Formula & System & Theory & Remark & Result \\
\hline
hexagonal SiC (4H, P6₃mc) with 1.3×10²¹ Zn atoms/cm³ occupying 2.78% of the C positions & ordered array of neutral impurities on hexagonal (h) sites, 4 nearest-neighbor Si, pure host's r2SCAN lattice, local symmetry 3m, spin-orbit coupling neglected & TASK on r2SCAN geometries & not checked against measurements; another form is close in energy, and other methods may prefer it & theoretical second-lowest majority-spin impurity band in the forbidden gap, mean energy relative to the valence band edge 1.62 eV; theoretical second-lowest majority-spin in-gap impurity band bottom above the VBM 1.40 eV; theoretical maximum energy of the second-lowest majority-spin in-gap impurity band above the VBM 2.34 eV; fractional occupancy of the second-lowest impurity band in the band gap, majority spin 81 %; percentage of the second-lowest majority-spin gap impurity band residing on the Zn atom 29 %; site-projected weight on the neighbors of Zn (second in-gap impurity band from the bottom, majority spin) 29 % \\
hexagonal SiC (4H, P6₃mc) with 1.3×10²¹ Cd atoms/cm³ occupying 2.78% of the C positions & ordered array of neutral impurities on hexagonal (h) sites, 4 nearest-neighbor Si, pure host's r2SCAN lattice, local symmetry 3m, spin-orbit coupling neglected & LAK on r2SCAN geometries & not checked against measurements; another form is close in energy, and other methods may prefer it & theoretical second-lowest majority-spin impurity band in the forbidden gap, mean energy relative to the valence band edge 2.08 eV; theoretical second-lowest majority-spin in-gap impurity band bottom above the VBM 1.80 eV; theoretical maximum energy of the second-lowest majority-spin in-gap impurity band above the VBM 2.73 eV; fractional occupancy of the second-lowest impurity band in the band gap, majority spin 81 %; percentage of the second-lowest majority-spin gap impurity band residing on the Cd atom 30 %; site-projected weight on the neighbors of Cd (second in-gap impurity band from the bottom, majority spin) 30 % \\